## dissociative ionization of gaseous SiF₃Br into SiF₂Br + F⁺ + 2 e⁻ by electron impact
B2GP-PLYP-D3(BJ)//ωB97X-D3(BJ) results
remark: not checked against measurements
thermochemical threshold energy at 0 K: 24.12 eV

## EI fragmentation Mo(C₂H₄)(CO)₅ + e⁻ → [CO]⁺ + Mo(C₂H₄)(CO)₄ + 2e⁻ (gas phase)
r2SCAN-D4//ωB97X-D3(BJ) results
remark: not checked against measurements
thermochemical threshold energy at 0 K: 15.41 eV

## gas-phase dissociative ionization e⁻ + MgCpBr → MgCp + Br⁺ + 2 e⁻
B2GP-PLYP-D3(BJ)//ωB97X-D3(BJ) results
remark: not checked against measurements
thermochemical threshold energy at 0 K: 15.92 eV

## electron-attachment-induced C₂H₄ loss from gas-phase TaCl₅(C₂H₄) giving TaCl₅⁻
PBE0-D3(BJ)//ωB97X-D3(BJ) results
remark: not checked against measurements
thermochemical threshold energy at 0 K: -2.19 eV

## gas-phase DEA reaction SbOF₃ + e⁻ → SbOF₂ + F⁻
r2SCAN-D4//ωB97X-D3(BJ) results
remark: not checked against measurements
thermochemical threshold energy at 0 K: 0.36 eV

## gas-phase ion-pair formation e⁻ + ZnCl(OMe) → Zn(OMe)⁺ + Cl⁻ + e⁻
ωB97M-V//ωB97X-D3(BJ) results
remark: not checked against measurements
thermochemical threshold energy at 0 K: 9.30 eV

## gas-phase dissociative electron attachment e⁻ + WO(OMe) → WO⁻ + OCH3
ωB97M-V//ωB97X-D3(BJ) results
remark: not checked against measurements
thermochemical threshold energy at 0 K: 3.29 eV

## gas-phase dissociative electron attachment e⁻ + BHEt → BH⁻ + C2H5
B2GP-PLYP-D3(BJ)//ωB97X-D3(BJ) results
remark: not checked against measurements
thermochemical threshold energy at 0 K: 3.35 eV

## gas-phase ion-pair formation e⁻ + Te(NMe2) → Te⁻ + NMe2⁺ + e⁻
B2GP-PLYP-D3(BJ)//ωB97X-D3(BJ) results
remark: not checked against measurements; a ground state's spin is unsure; the ion is taken intact, though it has a lower isomer
thermochemical threshold energy at 0 K: 8.88 eV

## gas-phase dissociative electron attachment e⁻ + GaMe2(CH2tBu) → GaMe2⁻ + CH2tBu
PBE0-D3(BJ)//ωB97X-D3(BJ) results
remark: not checked against measurements
thermochemical threshold energy at 0 K: 2.10 eV

## dissociative electron capture by gaseous NbO₂F to give NbOF⁻ and atomic oxygen
PBE0-D3(BJ)//ωB97X-D3(BJ) results
remark: not checked against measurements; a ground state's spin is unsure
thermochemical threshold energy at 0 K: 5.14 eV

## gas-phase ion-pair formation e⁻ + Ga(EtCp)Me2 → Ga(EtCp)Me⁺ + CH3⁻ + e⁻
PBE0-D3(BJ)//ωB97X-D3(BJ) results
remark: not checked against measurements
thermochemical threshold energy at 0 K: 8.32 eV